{"formula": "barium iridium zinc oxide (Ba2IrZnO6)", "sg": "#225", "case": "+1% biaxial strain in the (001) plane", "xc": "DFT (PBEsol)", "remark": "not the ground state", "magnetic moment per atom [μ_B/atom]": 0.27}
{"formula": "chalcopyrite CuAlS2", "case": "+3% uniaxial strain along [001]", "xc": "DFT (PBEsol)", "energy relative to the unstrained structure [meV atom⁻¹]": 3.263, "σ_uniaxial (tensile > 0) [GPa]": 1.998}
{"formula": "ordered Mg0.5Cd0.5Be2Te3", "sg": "#143", "xc": "PET-OMat-S (machine-learned potential)", "formation energy per atom [eV atom⁻¹]": -0.41}
{"formula": "HgCd4STe4", "sg": "R3m", "case": "+1.6% biaxial strain in the (0001) plane, other dimensions held", "xc": "r2SCAN meta-GGA", "energy relative to the unstrained structure [meV atom⁻¹]": 5.065, "average in-plane normal stress (+ tensile, − compressive) [GPa]": 1.467}
{"formula": "KClF6", "sg": "#148", "xc": "SevenNet-l3i5 (machine-learned potential)", "remark": "doubtful", "K_0 [GPa]": 22}
{"formula": "InAlSb2", "sg": "Pmm2", "xc": "HSE06 hybrid DFT", "calculated smallest direct gap [eV]": 1.167}
{"formula": "NaMg2AlS4", "sg": "I-42m", "case": "-2.4% biaxial strain in the (100) plane", "xc": "HSE06 hybrid DFT", "calculated band gap E_g [eV]": 4.52}
{"formula": "gamma-FeSi2", "case": "+0.5% biaxial strain in the (111) plane", "xc": "DFT-LDA", "lowest Γ-point phonon frequency excluding acoustic modes (imaginary reported as negative) [1/cm]": 310.5}
{"formula": "yttrium chromium fluoride (YCrF6)", "sg": "#148", "case": "-1.5% biaxial strain in the (0001) plane", "xc": "HSE06 hybrid DFT", "magnetic moment per atom [μ_B/atom]": 0.38}
{"formula": "Lu", "sg": "P63/mmc", "xc": "SG4", "density of states N(E) averaged over approximately E_F ± 0.2 eV [states/eV per atom]": 1.672, "mean Fermi speed [10⁵ m/s]": 2.992}
{"formula": "SnPbCdO2Cl2", "sg": "#8", "xc": "rVV10", "Voigt–Reuss–Hill shear modulus [GPa]": 15.48, "VRH Young's modulus [GPa]": 40.64, "largest normal-mode wavenumber at the simulation cell's Brillouin-zone center [1/cm]": 441.4, "ΔE_mix vs. C2/m Sn2CdO2Cl2 and C2/m Pb2CdO2Cl2 [meV atom⁻¹]": -3.692, "Hill-averaged Poisson ratio": 0.313}
{"formula": "intermetallic Ti3Pd5", "sg": "#123", "case": "+0.8% biaxial strain in the (110) plane", "xc": "PET-MAD-S 1.6 (machine-learned potential)", "energy relative to the unstrained structure [meV atom⁻¹]": 1.770, "average in-plane normal stress (+ tensile, − compressive) [GPa]": 2.265}
{"formula": "Na3TeF", "sg": "Pm-3m", "case": "+3.6% uniaxial strain along [111], other dimensions held", "xc": "r2SCAN meta-GGA", "total (electronic + ionic) dielectric constant": 10.6}
{"formula": "strontium magnesium hydride (SrMg2H6)", "sg": "#123", "case": "at 12 GPa", "xc": "r2SCAN meta-GGA", "remark": "without LO-TO splitting", "highest optical phonon frequency at Γ [1/cm]": 2250}
{"formula": "lanthanum yttrium oxide (La2YO3)", "sg": "#164", "case": "+2.4% biaxial strain in the (0001) plane, other dimensions held", "xc": "DFT (PBEsol)", "remark": "without LO-TO splitting", "highest optical phonon frequency at Γ [1/cm]": 346}
{"formula": "Ti2CP", "sg": "#194", "xc": "DFT (PBEsol)", "density of states N(E) averaged over approximately E_F ± 0.2 eV [states/eV per atom]": 0.608, "Voigt–Reuss–Hill shear modulus [GPa]": 104.3, "VRH Young's modulus [GPa]": 266.3, "single-crystal elastic constant C11 [GPa]": 268.9, "single-crystal elastic constant C12 [GPa]": 144.8, "single-crystal elastic constant C13 [GPa]": 153.4}
{"formula": "intermetallic Sr2In3Sn", "sg": "#8", "xc": "PET-OMAD-S (machine-learned potential)", "formation energy per atom [eV atom⁻¹]": -0.50}
{"formula": "HfZrSb", "sg": "C2/c", "xc": "HSE03", "mean atomic volume [A^3/atom]": 22.2}
{"formula": "ordered Al0.25Ga0.75Sb0.25As0.75", "sg": "#6", "xc": "PET-OMat-S (machine-learned potential)", "K_0 [GPa]": 54}
{"formula": "intermetallic NbCuNi6", "sg": "#65", "xc": "r2SCAN meta-GGA", "mass per unit volume [g/cc]": 9.269, "mean NN distance [Å]": 2.490, "unit-cell edge length a [Å]": 5.103, "cell length b [Å]": 6.996, "c-axis length [Å]": 5.105, "Nb–neighbour distance averaged over the 12 closest atoms [Å]": 2.541}
{"formula": "lead cadmium tin selenide (Pb4CdSnSe6)", "sg": "#164", "xc": "HSE06 hybrid DFT", "calculated smallest direct gap [eV]": 0.628}
{"formula": "ordered Ba0.5Ca0.5Ga2O4", "sg": "#44", "case": "at 10 GPa", "xc": "DFT (PBEsol)", "calculated band gap E_g [eV]": 3.29}
{"formula": "molybdenum iodide (MoI6)", "sg": "#148", "case": "at 8 GPa", "xc": "r2SCAN+rVV10", "unit-cell edge length a [Å]": 6.346, "c-axis length [Å]": 17.36, "mass per unit volume [g/cc]": 7.053, "mean NN distance [Å]": 2.638, "average I-site bond length (first coordination sphere) [Å]": 2.638}
{"formula": "SnGeS4", "sg": "P-42c", "xc": "HSE06 hybrid DFT", "calculated band gap E_g [eV]": 2.34}